Simulation summary

Crystal & System & Theory & Remark & E$_b$ of the pristine domain wall (same wall area) [eV] \\
\hline
vacancy on the O sublattice at the 180° ferroelectric domain wall on (100) in polar orthorhombic (Pca2₁) HfO$_2$ & with the tetragonal pattern reversed and the polar layers in register, charge +1, defect at (0.25, 0.75, 0.25) of the non-polar parent's cell, 3-fold O site, one defect per 51 Å² of wall, wall moving with oxygen crossing the cation plane & HSE06 on r²SCAN+rVV10 geometries & not checked against measurements & 0.098 \\
yttrium replacing hafnium paired with a vacancy of oxygen at the 180-degree domain wall on (010) in polar orthorhombic (Pca21) HfO$_2$ & X$_2$^- mode changes sign across the DW, polar layers unshifted (locally Pbca), q = +1, pair at (0, 0, 0) and (0.25, -0.25, -0.25) in the nonpolar reference cell, O_3c site, 1 pair/53 Å² of DW, DW motion by O shifts across the cation plane & HSE06 on r²SCAN+rVV10 geometries & not checked against measurements & 0.930 \\
lanthanum replacing hafnium paired with a vacancy of oxygen at the 180-degree domain wall on (010) in polar orthorhombic (Pca21) HfO$_2$ & defect complex of charge +1 at (0, 0, 0) and (0.25, -0.25, -0.25) in the paraelectric parent cell, 3-coordinated O site, one per 53 Å² of wall, tetragonal pattern unreversed, polar layers unshifted, oxygen staying within its cation tetrahedron as the wall advances & LDA on r²SCAN+rVV10 geometries & not checked against measurements & 0.191 \\
lanthanum replacing hafnium paired with a vacancy of oxygen at the 180-degree domain wall on (100) in polar orthorhombic (Pca21) Hf$_{0.5}$Zr$_{0.5}$O$_2$ & with the tetragonal pattern reversed and the polar layers in register, cations ordered in planes that alternate along c, charge +1, defect at (0, 0, 0) and (0.25, -0.25, -0.25) of the non-polar parent's cell, 3-fold O site, one defect per 51 Å² of wall, wall moving with oxygen crossing the cation plane & HSE06 on r²SCAN+rVV10 geometries & not checked against measurements & 0.106 \\
Al in place of Hf at the 180° domain wall on (010) in polar orthorhombic (Pca21) HfO2 & with the tetragonal pattern reversed and the polar layers in register, which is locally Pbca, charge -1, defect at (0, 0, 0) of the non-polar parent's cell, one defect per 53 Å² of wall, wall moving with oxygen staying in its cation tetrahedron & r²SCAN+rVV10 & not checked against measurements & 2.124 \\
aluminum replacing hafnium paired with a vacancy of oxygen at the 180-degree domain wall on (010) in polar orthorhombic (Pca21) Hf$_{0.5}$Zr$_{0.5}$O$_2$ & tetragonal displacement pattern kept, polar layers unshifted, cations ordered on alternate (001) planes, +1 charge state, defect at (x, y, z) = (0, 0, 0) and (-0.25, -0.25, -0.25) of the nonpolar parent cell, 3-fold O site, areal defect density 1/(53 Å²) on the wall, which moves with no O leaving its cation tetrahedron & r²SCAN+rVV10 & not checked against measurements & 0.141 \\